Computed values

Task: estimate the r2SCAN result for tetragonal KNbO3 ((110)-plane biaxial strain: +1%) (remark: doubtful).
Answer: electron effective mass 0.44 m0

Task: estimate the MVS result for RbAu2PSe4 in I222 ((001)-plane biaxial strain: +1.5%).
Answer: hole eff. mass (directional harmonic avg.) 0.696 m0

Q: What does rev-vdW-DF2 give for rhombohedral graphite (C) in R-3m (+2.4% [1-100] uniaxial strain)?
A: The average strain perpendicular to the loading direction is -0.130 %.

Task: estimate the PET-OMat-S (machine-learned potential) result for CdMg2ZnTe4 in Pmm2.
Answer: lowest optical-branch frequency at the BZ center (negative for an imaginary mode) 35.12 cm^-1